Calculated properties

1. bare Ir(111) slab, surface Ir atom (bonded to H and 9 Ir; 0.1 Å above the adsorbate-free surface's top heavy atom; one of 2 alike) beside the adsorbed product of the step H2 → H* + H* (H2 dissociates at a bond to H), adsorbed at a surface density of 0.98 × 10¹⁴ per cm²: r2SCAN on r2SCAN+rVV10 geometries (remark: the product may have lower forms) Ir Bader charge (ground state) -0.02 e, QTAIM charge of Ir in the presence of the core hole, including the hole's charge -0.21 e